B4 Cr1 Mg1 (Immm, No. 71) / r²SCAN / formation energy from the elements -0.26 eV atom⁻¹
Ti33N40 (P4/m) / OFR2 / formation energy from the elements -1.77 eV atom⁻¹
As3 Ga3 Hg1 Se2 Zn1 (C2, No. 5) / r2SCAN+rVV10 / formation energy from the elements -0.46 eV atom⁻¹
Al4 Gd3 N1 O11 Si1 (F222, No. 22) / r²SCAN / formation energy from the elements -3.30 eV atom⁻¹
GaP4N7 (C2/c) / r2SCAN+rVV10 / formation energy from the elements -0.42 eV atom⁻¹
As8 In9 Rb1 Te2 (R3m, No. 160) / r2SCAN+rVV10 / formation energy from the elements -0.38 eV atom⁻¹
Ba1 N6 Nb1 W2 (P6$_3$/mcm, No. 193) / r²SCAN / formation energy from the elements -0.43 eV atom⁻¹
Ca1 Cs2 F6 Hg1 (Fm$\bar{3}$m, No. 225) / r2SCAN+rVV10 / formation energy from the elements -3.02 eV atom⁻¹